Computed values

Calculations on AlI$_3$* → AlI$_2$* + I* on Al-terminated θ-CuAl$_2$(001) with 8.2 Cl/nm² preadsorbed (lateral cell area: 1.46 nm²) with optB88-vdW//rev-vdW-DF2 (remark: the same calculation in rev-vdW-DF2 missed its lab check on clean surfaces' barriers; the surface itself rearranges; the layer rearranges into a higher form than its reference, and a lower one may exist; any barrier to entering the layer is left out) yield an E$_{TS}$ − E(gas-phase reactant) of -0.29 eV.